Calculations on an O atom (bonded to 1 H at 0.97 Å and 3 Hf at 2.15 to 2.35 Å; bonded to the added H; 4.4 Å into the amorphous Hf0.5Zr0.5O2 from the interface) at interstitial H (charge +1; 4.6 Å into the amorphous Hf0.5Zr0.5O2 from the interface) in a stack of amorphous SiO2 with an amorphous Hf0.5Zr0.5O2 overlayer with r²SCAN ΔSCF on HSE06 geometries (remark: atoms' shifts narrowly missed their lab check; one small model of the interface) yield an O 1s binding energy shift relative to the average inside the defect-free amorphous Hf0.5Zr0.5O2 of 2.16 eV.